Calculated properties

* the reaction N2* → 2 N* on Ru(0001) precovered with 9.8 NH per nm², 1.02 nm² cell: rev-vdW-DF2 (remark: the barrier may be too high, as the path starts above the reactants' lowest state; the layer rearranges into a higher form than its reference, and a lower one may exist) d(N–N) at the saddle point for the bond being cleaved 1.79 angstrom, TS imaginary mode frequency with a frozen slab (absolute value) 574 cm⁻¹, net Bader charge of the adsorbate at the transition state -1.26 e, ZPE(TS) − ZPE(reactant state) -0.06 eV
* reaction N2* → 2 N* on Al-terminated γ-TiAl(110): rev-vdW-DF2 d(N–N) at the saddle point for the bond being cleaved 1.79 angstrom, TS imaginary mode frequency with a frozen slab (absolute value) 386 cm⁻¹, net Bader charge of the adsorbate at the transition state -3.29 e, ZPE(TS) − ZPE(reactant state) -0.05 eV
* NH2N* → NH2* + N* on Ir(211): rev-vdW-DF2 d(N–N) at the saddle point for the bond being cleaved 1.97 angstrom, TS imaginary mode frequency with a frozen slab (absolute value) 357 cm⁻¹, net Bader charge of the adsorbate at the transition state -0.61 e, ZPE(TS) − ZPE(reactant state) -0.06 eV